Calculated properties

crystal & system & method & remark & result \\
\hline
the reaction CH3N(CH3)CH2CH2NCH3* → CH3NCH2CHN(CH3)CH3* + H* on Ni/Si-terminated NiSi(111) & - & harmonic transition-state theory on r²SCAN+rVV10//rev-vdW-DF2 & the same calculation in rev-vdW-DF2 missed its lab check on barriers & log10(kf/s⁻¹) at 200 °C 1.2; log10(kf/s⁻¹) at 300 °C 3.2; log10(kf/s⁻¹) at 400 °C 4.6; log10 of the reverse rate constant in s⁻¹ at 300 °C, per site at unit coverages -2.7 \\
dissociation of adsorbed CH₃C into adsorbed CH₂C and H on Pt(111) & - & harmonic transition-state theory on rev-vdW-DF2 & this method missed its lab check on barriers & log10(kf/s⁻¹) at 200 °C 2.1; log10(kf/s⁻¹) at 300 °C 3.9; log10(kf/s⁻¹) at 400 °C 5.3; log10 of the reverse rate constant in s⁻¹ at 300 °C, per site at unit coverages 6.2 \\
dissociation of adsorbed CH₃Br into adsorbed CH₃ and Br on Mo(111) & - & harmonic transition-state theory on rev-vdW-DF2 & this method missed its lab check on barriers & log10(kf/s⁻¹) at 200 °C 11.6; log10(kf/s⁻¹) at 300 °C 11.8; log10(kf/s⁻¹) at 400 °C 11.9; log10 of the reverse rate constant in s⁻¹ at 300 °C, per site at unit coverages -8.8; log10 of the reaction probability per incident gas molecule at 300 °C 0.0 \\
CCHCH₂CC* + O* → CCHCHCC* + OH* step on the (0001) surface of Ru & - & harmonic transition-state theory on r²SCAN+rVV10//rev-vdW-DF2 & the same calculation in rev-vdW-DF2 missed its lab check on barriers & log10 of the forward reaction rate per site in s⁻¹ at unit coverages and 200 °C -4.2; log10 of the forward reaction rate per site in s⁻¹ at unit coverages and 300 °C -1.2; log10 of the forward reaction rate per site in s⁻¹ at unit coverages and 400 °C 1.0; log10 of the reverse rate constant in s⁻¹ at 300 °C, per site at unit coverages 2.8 \\
the reaction CH3CCH2* → CH2CCH2* + H* on Si-terminated NiSi2(111) & - & harmonic transition-state theory on r²SCAN+rVV10//rev-vdW-DF2 & the same calculation in rev-vdW-DF2 missed its lab check on barriers & log10(kf/s⁻¹) at 200 °C 2.5; log10(kf/s⁻¹) at 300 °C 4.0; log10(kf/s⁻¹) at 400 °C 5.2; log10 of the reverse rate constant in s⁻¹ at 300 °C, per site at unit coverages 3.4 \\
dissociation of adsorbed BCl₃ into adsorbed BCl₂ and Cl on Ni(111) & - & harmonic transition-state theory on rev-vdW-DF2 & this method missed its lab check on barriers & log10(kf/s⁻¹) at 200 °C 12.0; log10(kf/s⁻¹) at 300 °C 12.1; log10(kf/s⁻¹) at 400 °C 12.2; log10 of the reverse rate constant in s⁻¹ at 300 °C, per site at unit coverages 5.4; log10 of the reaction probability per incident gas molecule at 300 °C 0.0 \\
reaction Rh(acac)(cod)* → Rh(cod)* + acac* on Rh(211) & acac: acetylacetonate, cod: 1,5-cyclooctadiene & harmonic transition-state theory on optB88-vdW//rev-vdW-DF2 & the same calculation in rev-vdW-DF2 missed its lab check on barriers; DFT didn't follow the whole path & log10(kf/s⁻¹) at 200 °C 10.3; log10(kf/s⁻¹) at 300 °C 10.8; log10(kf/s⁻¹) at 400 °C 11.2; log10 of the reverse rate constant in s⁻¹ at 300 °C, per site at unit coverages -1.8; log10 of the reaction probability per incident gas molecule at 300 °C 0.0 \\
the reaction TiCpCl3* + AlH2* → TiCpCl2* + AlH2Cl* on Al-terminated γ-TiAl(110) & - & harmonic transition-state theory on r²SCAN+rVV10//rev-vdW-DF2 & the same calculation in rev-vdW-DF2 missed its lab check on barriers; the energy of spin polarization is rev-vdW-DF2's; the slab's lower magnetic state isn't used & log10 of the forward reaction rate per site in s⁻¹ at unit coverages and 200 °C 9.6; log10 of the forward reaction rate per site in s⁻¹ at unit coverages and 300 °C 10.1; log10 of the forward reaction rate per site in s⁻¹ at unit coverages and 400 °C 10.4 \\